S at the Σ5 (210)[001] symmetric tilt grain boundary in fcc Rh, substituting for Rh 1.1 Å from the boundary plane, one solute atom per 0.81 nm²
functional: r2SCAN meta-GGA
remark: this method missed its lab check
solute segregation energy, referenced to a substitutional site in bulk Rh (negative values favour segregation): -1.73 eV